Computed values

* SbF5 (space group P21): r²SCAN+U net magnetic moment μ 0.00 μB/atom
* LaYPdTe2S (space group Cmcm): r2SCAN net magnetic moment μ 0.00 μB/atom
* Mg2SiS4 (space group I-42m): HSE06 net magnetic moment μ 0.00 μB/atom
* Au-In-Pb compound Au4In3Pb3 (space group P3m1): r2SCAN net magnetic moment μ 0.00 μB/atom
* Sr2Ge3O8 (space group P-1): HSE06 net magnetic moment μ 0.00 μB/atom
* La-Y-Pd compound La3Y4Pd3 (space group P63mc): PBE net magnetic moment μ 0.06 μB/atom
* manganese oxide (Mn7O8) (space group I4/mmm): PBE+U net magnetic moment μ 0.00 μB/atom
* Ba3Pt2AuAs3 (space group P-62m): r2SCAN net magnetic moment μ 0.00 μB/atom